{"formula": "monoclinic zirconia", "case": "C–C complex (CO–CO), charge +2, on the O site with 3 Zr at 2.05 to 2.16 Å", "xc": "r²SCAN", "Bader charge of Zr (one atom 2.3 Å from the defect's centre) [e]": 2.56, "Bader charge of O (mean over 3 atoms 2.7 Å from the defect's centre) [e]": -1.34, "Bader charge of Zr (one atom 2.9 Å from the defect's centre, the lower in value of 2 sorts there) [e]": 2.61, "Bader charge of Zr (one atom 2.9 Å from the defect's centre, the higher in value of 2 sorts there) [e]": 2.67, "Bader charge of O (mean over 2 atoms 2.9 Å from the defect's centre) [e]": -1.28, "Bader charge of Zr (mean over 2 atoms 3.0 Å from the defect's centre) [e]": 2.63}